DFT results

We ran r²SCAN+SOC on the magnesium mercury telluride MgHgTe2 (space group Pmn21) and found that its electron effective mass is 0.10 m_e.